Simulation summary

Formula  Symmetry  Functional  Interband ε2 (0.5 eV)  Interband ε2 (0.75 eV)  Interband ε2 (1 eV)  Interband ε2 (1.25 eV)  Interband ε2 (1.5 eV)  Interband ε2 (2 eV)
Al3 Ni1 Pt1 Rh1 Zr3  P-6, no. 174  r²SCAN  17  18  37  37  31  28